First-principles data

- B6P5N in P31m: GFN1-xTB (tight binding) theoretical lowest direct band-gap energy E_dir 2.718 eV
- Mg5ZnO6 in Cm: r2SCAN+D3(BJ)-ATM (remark: doubtful: it includes the strain energy of another functional's geometry) formation energy per atom -2.7 eV/atom